DFT results

Task: estimate the r2SCAN+rVV10 result for YBiO2Br2 (P4mm).
Answer: average Bader volume per Y atom 13.7 Å3, average Bader volume per Bi atom 18.5 Å3, average Bader volume per O atom 12.2 Å3 and average Bader volume per Br atom 32.7 Å3

Q: What does r2SCAN+rVV10 give for SnBi$_2$AgSe$_5$ (Cmc2$_1$)?
A: The average Bader volume per Ag atom is 21.8 Å3, the average Bader volume per Bi atom is 25.6 Å3, the average Bader volume per Sn atom is 20.4 Å3 and the average Bader volume per Se atom is 30.0 Å3.

Q: What does DFT (r2SCAN) give for In5GaS6 (P21/m)?
A: The average Bader volume per In atom is 21.0 Å3, the average Bader volume per Ga atom is 23.6 Å3 and the average Bader volume per S atom is 28.7 Å3.

Q: What does r2SCAN+rVV10 give for HgGeS (Pmmn)?
A: The average Bader volume per Hg atom is 29.5 Å3, the average Bader volume per Ge atom is 17.2 Å3 and the average Bader volume per S atom is 24.6 Å3.

Task: estimate the r2SCAN+U result for ZrNiPr$_2$O$_6$ (P2$_1$/c).
Answer: average Bader volume per Pr atom 16.8 Å3, average Bader volume per Ni atom 8.9 Å3, average Bader volume per Zr atom 9.7 Å3 and average Bader volume per O atom 13.0 Å3

Q: What does r2SCAN+U give for LiCoBO3 (P-1)?
A: The average Bader volume per Li atom is 2.9 Å3, the average Bader volume per Co atom is 10.5 Å3, the average Bader volume per B atom is 1.5 Å3 and the average Bader volume per O atom is 14.4 Å3.

Q: What does DFT (r2SCAN) give for Rh$_2$Ni$_7$La$_3$ (R$\bar{3}$m)?
A: The average Bader volume per La atom is 19.4 Å3, the average Bader volume per Ni atom is 13.9 Å3 and the average Bader volume per Rh atom is 16.7 Å3.

Q: What does DFT (r2SCAN) give for ZrTi2AuO (P4/mmm)?
A: The average Bader volume per Zr atom is 13.9 Å3, the average Bader volume per Ti atom is 11.7 Å3, the average Bader volume per Au atom is 29.2 Å3 and the average Bader volume per O atom is 9.9 Å3.

Q: What does r2SCAN+rVV10 give for C$_4$H$_{16}$N$_{10}$O$_6$S (P$\bar{1}$)?
A: The average Bader volume per C atom is 4.4 Å3, the average Bader volume per H atom is 2.3 Å3, the average Bader volume per O atom is 17.5 Å3, the average Bader volume per N atom is 15.2 Å3 and the average Bader volume per S atom is 3.6 Å3.

Task: estimate the r2SCAN+rVV10 result for BiSc$_6$Sb$_2$Te$_3$ (C2/m).
Answer: average Bader volume per Sc atom 12.4 Å3, average Bader volume per Bi atom 39.2 Å3, average Bader volume per Sb atom 38.2 Å3 and average Bader volume per Te atom 38.5 Å3

Q: What does r2SCAN+U give for WTaCaO$_6$ (P4$_2$nm)?
A: The average Bader volume per Ca atom is 11.3 Å3, the average Bader volume per Ta atom is 9.2 Å3, the average Bader volume per W atom is 9.9 Å3 and the average Bader volume per O atom is 13.6 Å3.

Task: estimate the DFT (r2SCAN) result for InMg$_3$Y$_4$ (R$\bar{3}$m).
Answer: average Bader volume per Y atom 22.0 Å3, average Bader volume per Mg atom 28.4 Å3 and average Bader volume per In atom 44.9 Å3

Q: What does r2SCAN+U give for Ce$_3$CI$_5$ (P$\bar{1}$)?
A: The average Bader volume per Ce atom is 23.2 Å3, the average Bader volume per C atom is 16.0 Å3 and the average Bader volume per I atom is 50.8 Å3.

Q: What does r2SCAN+U give for CoYbCsO$_3$ (Cmcm)?
A: The average Bader volume per Cs atom is 33.7 Å3, the average Bader volume per Yb atom is 12.7 Å3, the average Bader volume per Co atom is 10.9 Å3 and the average Bader volume per O atom is 16.3 Å3.

Q: What does DFT (r2SCAN) give for RuNi$_2$La$_8$ (C2/m)?
A: The average Bader volume per La atom is 34.8 Å3, the average Bader volume per Ni atom is 24.6 Å3 and the average Bader volume per Ru atom is 29.8 Å3.

Q: What does DFT (r2SCAN) give for Pt$_5$Fe$_4$Mo (P4/mmm)?
A: The average Bader volume per Mo atom is 12.8 Å3, the average Bader volume per Fe atom is 10.2 Å3 and the average Bader volume per Pt atom is 17.6 Å3.

Q: What does DFT (r2SCAN) give for In$_{21}$Pd$_{10}$Pr$_4$ (C2/m)?
A: The average Bader volume per Pr atom is 21.8 Å3, the average Bader volume per Pd atom is 21.4 Å3 and the average Bader volume per In atom is 21.5 Å3.

Q: What does DFT (r2SCAN) give for AlNi$_3$La$_2$Ge$_4$ (P$\bar{4}$m2)?
A: The average Bader volume per La atom is 20.8 Å3, the average Bader volume per Ni atom is 15.0 Å3, the average Bader volume per Al atom is 8.9 Å3 and the average Bader volume per Ge atom is 20.4 Å3.

Q: What does r2SCAN+U+rVV10 give for CrTl$_4$I$_6$ (Cccm)?
A: The average Bader volume per Tl atom is 30.8 Å3, the average Bader volume per Cr atom is 14.2 Å3 and the average Bader volume per I atom is 43.4 Å3.

Task: estimate the r2SCAN+U+rVV10 result for VAgBr$_4$ (C2/c).
Answer: average Bader volume per Ag atom 19.6 Å3, average Bader volume per V atom 10.4 Å3 and average Bader volume per Br atom 32.3 Å3

Q: What does DFT (r2SCAN) give for Co$_2$WNbTa$_2$ (Fmm2)?
A: The average Bader volume per Ta atom is 15.3 Å3, the average Bader volume per Nb atom is 14.1 Å3, the average Bader volume per W atom is 18.3 Å3 and the average Bader volume per Co atom is 13.4 Å3.

Task: estimate the r2SCAN+rVV10 result for SrRbAs (P4/nmm).
Answer: average Bader volume per Rb atom 35.0 Å3, average Bader volume per Sr atom 22.4 Å3 and average Bader volume per As atom 58.6 Å3

Q: What does r2SCAN+U give for manganese iron cyclotetraphosphate (C2/c)?
A: The average Bader volume per Mn atom is 10.0 Å3, the average Bader volume per Fe atom is 9.4 Å3, the average Bader volume per P atom is 2.8 Å3 and the average Bader volume per O atom is 15.8 Å3.

Task: estimate the DFT (r2SCAN) result for Zn$_2$IrTi (Pmmn).
Answer: average Bader volume per Ti atom 9.7 Å3, average Bader volume per Ir atom 21.5 Å3 and average Bader volume per Zn atom 12.9 Å3